K3Ag3Sb2 (R-3m)
functional: HSE06
V/N: 32.1 Å^3/atom